ordered ZrGe0.5Si0.5O4 (space group C2/m, No. 12)
functional: PBEsol
E_form: -2.8 eV/atom